W (space group Pm-3n), dilute S solute / DFT-r2SCAN (remark: it replaces W) / heat of solution from its element: 2.10 eV / change of volume: -1.9 Å³ per solute atom
W5Si3 (pentatungsten trisilicide) (space group I4/mcm), dilute C substitutional on Si (C_Si) / DFT-r2SCAN (remark: with a chemical potential of -0.47 eV for the replaced atom) / heat of solution from its element: 2.30 eV